Simulation summary

Formula, Space group, Functional, Volume per atom [A^3/atom]
Pb7SSe3Te3, No. 8, PET-OMAD-S (machine-learned potential), 30.2